| Formula | Space group | System | Method | Remark | Result |
|---|---|---|---|---|---|
| ordered Hf₀.₆Zr₀.₄S₁.₂Te₀.₈ | Cm | freestanding sheet, 2-layer slab | HSE06+D3(BJ) | - | density of states within about 0.2 eV of the Fermi level 0.102 states/eV per atom |
| V₄AuAlC₂ | P6̄m2 | neutral aluminum-site vacancy (v_Al), 32-atom host supercell | GGA-PBEsol | - | density of states within about 0.4 eV of the Fermi level 0.612 states/eV per atom |
| CoTeI | - | sheet | r²SCAN | - | ionization potential 5.2 eV |
| Mg5Ni | P-62m | neutral Mg vacancy (next to 9 Mg and 3 Ni), 36-atom cell | r²SCAN | - | mean outward shift of the defect site's first shell of neighbours -0.031 Å; largest shift of a host atom 0.253 Å |
| EuRhAl₄Si₂ | P4/mmm | - | r²SCAN | - | density of states within about 0.4 eV of the Fermi level 0.420 states/eV per atom; spin polarisation near the Fermi level 46.16 %; largest spin moment on one atom 6.824 μB |
| MoAl₁₂ | Im3̄ | neutral aluminum antisite on the molybdenum site (AlMo), 52-atom host supercell, Mo-rich regime | r²SCAN | - | formation energy 2.4 eV |
| Zr₃Ta₂C₅ | - | film with its surfaces parallel to the (100) planes, ~14 Å slab cut parallel to {211} of the cubic parent structure, with Mo occupying the outermost Ta sites | GGA-PBEsol | - | density of states within about 0.2 eV of the Fermi level 0.351 states/eV per atom |
| (001)-oriented Rh₈Co surface | I4/mmm | 5.6 Å slab | HSE | not the ground state; doubtful: the run may have ended in a false, metastable or unconverged electronic or spin state | work function 4.8 eV |
| Ti2CuH2 | I4/mmm | (100) surface, 9.3 Å film | r²SCAN | - | density of states within about 0.2 eV of the Fermi level 0.603 states/eV per atom |
| SrAu2SiTe3Se | P1 | - | PET-OMat-S (machine-learned potential) | - | shear modulus (Hill average) 7.33 GPa; Young's modulus (Hill average) 19.37 GPa; highest zone-centre vibration of the computed cell 372.8 cm⁻¹; Poisson's ratio (Hill average) 0.321; longitudinal speed of sound in a polycrystal 2.106 km/s; transverse speed of sound in a polycrystal 1.080 km/s |
| TiAuAl | - | (11-20) film, about 9 Å thick, with Cd for the outermost Al | HSE | - | work function 4.7 eV |
| Na5NpO6 | C2/m | Cl substituting for O (site 1 of 2), 1 in 18 | r²SCAN | doubtful | computed widest gap near the Fermi level 0.856 eV |
| AgIn₂Sn₂ | I4mm | - | GGA-PBEsol | - | volume 24 Å³/atom |
| La₃Rh₄Ga₂ | C2/m | - | HSE | doubtful: it includes the strain energy of another functional's geometry | formation energy -0.9 eV/atom |
| (001)-oriented LaYBi surface | I4/mmm | 8.9 Å slab | r²SCAN | - | density of states within about 0.2 eV of the Fermi level 0.921 states/eV per atom |
| CoNb₂Se₆ | C2/m | - | r2SCAN+rVV10 | - | mean distance from Nb to its 7 nearest neighbours 2.630 Å |